Calculated properties

HSE run on α-aluminum oxide (R-3c, #167), silicon–chlorine defect pair (Si_Al–Cl_O), in its lowest form at each charge (remark: the pair may not be bound; its two charges lie on unlike sites or axes; not checked against measurements) finished: transition level above the valence band top at a hydrostatic volume change of -1.5% (+2/0) = 6.211 eV, transition level above the valence band top at a hydrostatic volume change of +1.5% (+2/0) = 6.002 eV, transition level above the valence band top at -2% biaxial strain in the (001) plane (+2/0) = 6.303 eV, transition level above the valence band top at +2% biaxial strain in the (001) plane (+2/0) = 5.672 eV, transition level above the valence band top at -1% strain under uniaxial stress along [100] in the most favourable orientation (+2/0) = 6.134 eV, transition level above the valence band top at +1% strain under uniaxial stress along [100] in the most favourable orientation (+2/0) = 6.021 eV
HSE run on zinc-blende GaAs (F-43m), Re on Ga's site, in its lowest form at each charge (remark: a doubtful electronic state) finished: transition level above the valence band top at a hydrostatic volume change of -1.5% (+1/0) = 0.269 eV, transition level above the valence band top at a hydrostatic volume change of +1.5% (+1/0) = 0.301 eV, transition level above the valence band top at -2% biaxial strain in the (001) plane (+1/0) = 0.197 eV, transition level above the valence band top at +2% biaxial strain in the (001) plane (+1/0) = 0.183 eV, transition level above the valence band top at -1% strain under uniaxial stress along [110] (+1/0) = 0.224 eV, transition level above the valence band top at +1% strain under uniaxial stress along [110] (+1/0) = 0.255 eV
HSE run on HZO (Pc, #7), nitrogen–lanthanum defect pair (N_O–La_Zr), an ordered alloy, in its lowest form at each charge (remark: the supercell may bias an open shell's anisotropy; its two charges lie on unlike sites or axes; a charge isn't stable at this strain; not checked against measurements) finished: transition level above the valence band top at a hydrostatic volume change of -1.5% (+2/+1) = 1.841 eV, transition level above the valence band top at -1% strain under uniaxial stress along [100] (+2/+1) = 1.902 eV
HSE run on gallium(III) nitride, manganese–magnesium defect pair (Mn_Ga–Mg_Ga), in its lowest form at each charge (remark: not checked against measurements) finished: transition level above the valence band top at a hydrostatic volume change of -1.5% (+1/0) = 0.893 eV, transition level above the valence band top at a hydrostatic volume change of +1.5% (+1/0) = 0.863 eV, transition level above the valence band top at -2% biaxial strain in the (001) plane (+1/0) = 0.921 eV, transition level above the valence band top at +2% biaxial strain in the (001) plane (+1/0) = 0.703 eV, transition level above the valence band top at -1% strain under uniaxial stress along [100] in the most favourable orientation (+1/0) = 0.819 eV, transition level above the valence band top at +1% strain under uniaxial stress along [100] in the most favourable orientation (+1/0) = 0.797 eV